First-principles data

formula; symmetry; case; method; result
SnTiBr6; C2/m, #12; -; rev-vdW-DF2; bulk elastic modulus 20 GPa
V4WC4N; R-3m, #166; in the Ti4WC4N lattice; TM; N(E) within ~0.2 eV of EF 0.583 states/eV per atom
C6N4; P-43m; -; TASK; computed smallest direct gap 4.762 eV
ScRhH6; R-3m, #166; in the YRhH6 lattice; HSE06; computed smallest direct gap 1.551 eV